DFT results

Q: What does r2SCAN molecular dynamics give for one impact of a neutral 25 eV Ar atom on Cl-modified Si(100) (10.2 Cl nm⁻² added to the bare p(2×2) buckled-dimer reconstruction) (incident along the normal, aimed at a point 0.1 Å from the highest atom, which is Cl, on a line that passes 0.10 Å from Cl 1.0 Å above the top and 1.68 Å from Si at the top, slab at 0 K) (remark: not checked against measurements; a longer run might end differently; one trajectory, not a mean)?
A: The number of the slab's bonds left broken (between the atoms that remain, after relaxing) is 2 and the number of new bonds in the slab (between the atoms that remain, after relaxing) is 2.

Task: estimate the r2SCAN molecular dynamics result for one impact of a neutral 14.3 eV Xe atom on bare Pt(111) (incident at 45° from the normal, on a line that passes 1.37 Å from Pt at the top and 0.74 Å from Pt at the top, slab at 0 K) (remark: not checked against measurements; one trajectory, not a mean).
Answer: number of slab bonds that remain broken 0.00

Task: estimate the r2SCAN molecular dynamics result for one impact of a neutral 25 eV Ar atom on chlorinated monoclinic HfO2(-111), with 2.3 terminal Cl and 6.9 bridging Cl per nm² (incident along the normal, on a line that passes 0.48 Å from Cl 1.1 Å above the top and 1.72 Å from Hf 0.6 Å below the top, slab at 0 K) (remark: not checked against measurements; one trajectory, not a mean).
Answer: number of slab bonds that remain broken 0.00

Q: What does r2SCAN molecular dynamics give for one impact of a neutral 15 eV He atom on bare W(100) surface (incident along the normal, on a line that passes 1.36 Å from W at the top and 1.23 Å from W 1.5 Å below the top, slab at 0 K) (remark: not checked against measurements; one trajectory, not a mean)?
A: The number of slab bonds that remain broken is 0.00.

Task: estimate the r2SCAN molecular dynamics result for one impact of a neutral 25 eV Ar atom on chlorine-terminated Si0.5Ge0.5 (100) in the 2×1 reconstruction with singly capped dimer atoms (incident along the normal, aimed at a point 0.1 Å from the middle of the widest gap between the top atoms, on a line that passes 1.85 Å from Ge 1.2 Å below the top and 0.23 Å from Ge 2.5 Å below the top, slab at 0 K) (remark: not checked against measurements; one trajectory, not a mean).
Answer: number of the slab's bonds left broken (between the atoms that remain, after relaxing) 3 and number of new bonds in the slab (between the atoms that remain, after relaxing) 8

Q: What does r2SCAN molecular dynamics give for one impact of a neutral 25 eV H atom on bare Cu(111) surface (incident along the normal, on a line that passes 0.71 Å from Cu at the top and 1.90 Å from Cu at the top, slab at 0 K) (remark: not checked against measurements; the slab is thin for this impact; one trajectory, not a mean; leaves out the loss to the electrons, which may be larger)?
A: The number of slab bonds that remain broken is 0.00.

Task: estimate the r2SCAN molecular dynamics result for one impact of a neutral 5 eV Ar atom on graphite (0001) substrate (incident at 60° from the normal, on a line that passes 1.42 Å from C at the top and 1.17 Å from C at the top, slab at 0 K) (remark: not checked against measurements; one trajectory, not a mean).
Answer: number of slab bonds that remain broken 0.00